Calculated properties

GaInO3 in Cm, #8 by LDA => theoretical smallest direct gap 1.152 eV [experiment: GaInO3 (β-Ga2O3 type, C2/m): band gap 3.3 eV (approximate)]
WMoN2Br2 in P-6m2, #187 by PBE+D3(BJ) => density of states within about 0.2 eV of the Fermi level 0.708 states/eV per atom
ZnCdNi4O8 in F-43m, #216 by PBEsol => density of states within about 0.4 eV of the Fermi level 0.533 states/eV per atom, spin polarisation near the Fermi level 74.90 %, largest spin moment on one atom 0.730 μB
Mn2NiAuAs2 in R3m by revPBE (remark: doubtful: it includes the strain energy of another functional's geometry) => formation energy -0.1 eV per atom
Ru3IrO8 in C2/m, #12, (001) plane strained biaxially by +1.5%, remaining dimensions unchanged by BLYP => theoretical band gap 0.0 eV
BaSrRu2O6 in Imm2, #44 by PBEsol (remark: doubtful) => largest spin moment on one atom 1.140 μB
KNa4MnO4 in Pmn21, #31 by PBE+U => largest spin moment on one atom 3.760 μB
ZnHgSSe in R3m by PBEsol => volume 24 Å³ per atom
thortveitite-type In2Si2O7, biaxially strained by +0.75% in the (100) plane by HSE06@PBE => theoretical smallest direct gap 4.360 eV
TiTaGe2Si2 in F222 by r²SCAN => lattice constant a 4.904 Å, lattice constant b 8.511 Å, lattice constant c 8.669 Å, density 7.897 g/cm³, mean distance to the nearest neighbour 2.572 Å, shortest distance from Si to its first shell of neighbours 2.552 Å
SnVS2Se2, two-dimensional (2D) nanosheet, at the lattice parameters of SnHfS2Se2 by r²SCAN => theoretical band gap 0.0 eV
Lu2ScTl9 in P-3m1, #164 by PBEsol => density of states within about 0.4 eV of the Fermi level 0.513 states/eV per atom
Al2B4N5P in Cm, at 1.5 GPa by LDA => density of states within about 0.4 eV of the Fermi level 0.089 states/eV per atom
nichromite (NiCr2O4) by BLYP => net magnetic moment 0.6 μB per atom [experiment: saturation moment per atom 0.043 μB (spinel)]
AgAuB2C2 in P-3m1, #164, biaxially strained by -2% in the (0001) plane by rev-vdW-DF2 => strain normal to the (0001) plane 1.702 %
Ru5Cu2Al3 in P2/m, #10, under an applied pressure of 5 GPa by PBEsol => longest distance from Ru to its first shell of neighbours 2.960 Å, change in volume -2.071 %